{"compound": "tetragonal Sc2MnAlO6", "space_group": "P4/mmm", "system": "external pressure of 8 GPa", "method": "r²SCAN", "magnetic moment [μB per atom]": 0.29}
{"compound": "trigonal K2Sb2ZrS6", "space_group": "P-3", "method": "GGA-PBEsol", "density [g/cm³]": 3.450, "mean distance to the nearest neighbour [Å]": 2.679, "lattice constant a [Å]": 6.771, "lattice constant c [Å]": 7.338, "mean distance from the Zr site to its 6 nearest neighbours [Å]": 2.569}
{"compound": "monoclinic ordered SnS1.25Se0.75", "space_group": "Cm", "method": "PET-OMAD-S (machine-learned potential)", "formation energy [eV per atom]": -0.40}
{"compound": "Cd2SeTe", "space_group": "P3m1", "method": "MACE-MPA-0+D3(BJ) (machine-learned potential)", "energy relative to the Pmc21 structure [meV/atom]": 8.40}